Calculated properties

Within r²SCAN, AlSnSr<sub>2</sub> (space group P2<sub>1</sub>/m) is found to have a 400–700 nm absorption cross section per volume of a sphere in water in the small-particle limit of 16 μm²/μm³ and a 700–1350 nm absorption cross section per volume of a sphere in water in the small-particle limit of 5.2 μm²/μm³.
Within r²SCAN, N<sub>4</sub>PtZr<sub>6</sub> (space group Cmcm) is found to have a 400–700 nm absorption cross section per volume of a sphere in water in the small-particle limit of 24 μm²/μm³ and a 700–1350 nm absorption cross section per volume of a sphere in water in the small-particle limit of 4.6 μm²/μm³.
Within r²SCAN, NiP<sub>2</sub>Ti<sub>2</sub> (space group P6<sub>3</sub>/mmc) is found to have a 400–700 nm absorption cross section per volume of a sphere in water in the small-particle limit of 15 μm²/μm³ and a 700–1350 nm absorption cross section per volume of a sphere in water in the small-particle limit of 4.8 μm²/μm³.
Within r²SCAN, BaPd<sub>6</sub>Sn<sub>4</sub> (space group P-6m2) is found to have a 400–700 nm absorption cross section per volume of a sphere in water in the small-particle limit of 22 μm²/μm³ and a 700–1350 nm absorption cross section per volume of a sphere in water in the small-particle limit of 6.3 μm²/μm³.
Ir<sub>2</sub>PdTi (space group P4/mmm) was studied in r²SCAN, where its 400–700 nm absorption cross section per volume of a sphere in water in the small-particle limit equals 6.0 μm²/μm³ and its 700–1350 nm absorption cross section per volume of a sphere in water in the small-particle limit equals 2.9 μm²/μm³.
Am<sub>2</sub>Pd<sub>2</sub>Zn (space group Immm) was studied in r²SCAN, where its 400–700 nm absorption cross section per volume of a sphere in water in the small-particle limit equals 22 μm²/μm³ and its 700–1350 nm absorption cross section per volume of a sphere in water in the small-particle limit equals 6.1 μm²/μm³.
Within r²SCAN, CaNiCu (space group Cm) is found to have a 400–700 nm absorption cross section per volume of a sphere in water in the small-particle limit of 20 μm²/μm³ and a 700–1350 nm absorption cross section per volume of a sphere in water in the small-particle limit of 6.1 μm²/μm³.
BaSn (space group Cmcm) was studied in r²SCAN, where its 400–700 nm absorption cross section per volume of a sphere in water in the small-particle limit equals 12 μm²/μm³ and its 700–1350 nm absorption cross section per volume of a sphere in water in the small-particle limit equals 4.1 μm²/μm³.
Within r²SCAN, C<sub>2</sub>Nb<sub>3</sub>S (space group P6<sub>3</sub>/mmc) is found to have a 400–700 nm absorption cross section per volume of a sphere in water in the small-particle limit of 17 μm²/μm³ and a 700–1350 nm absorption cross section per volume of a sphere in water in the small-particle limit of 2.7 μm²/μm³.
Ba2Sr (space group I4/mmm) was studied in r²SCAN, where its 400–700 nm absorption cross section per volume of a sphere in water in the small-particle limit equals 56 μm²/μm³ and its 700–1350 nm absorption cross section per volume of a sphere in water in the small-particle limit equals 11 μm²/μm³.
Within r²SCAN, Nb<sub>15</sub>W (space group Cmmm) is found to have a 400–700 nm absorption cross section per volume of a sphere in water in the small-particle limit of 13 μm²/μm³ and a 700–1350 nm absorption cross section per volume of a sphere in water in the small-particle limit of 4.7 μm²/μm³.
BaPdPtGa5 (space group Imm2) was studied in r²SCAN, where its 400–700 nm absorption cross section per volume of a sphere in water in the small-particle limit equals 19 μm²/μm³ and its 700–1350 nm absorption cross section per volume of a sphere in water in the small-particle limit equals 3.9 μm²/μm³.